First-principles data

formula	system	functional	remark	CTL (+1/0) from the valence band edge at -1% strain, [110] uniaxial loading, most favourable orientation [eV]
zinc-blende Si0.5Ge0.5	gold atom occupying a silicon lattice site (Au_Si), an ordered alloy, in its lowest form at each charge	HSE06	the spin is unsure; it may have changed its form; not checked against measurements	0.153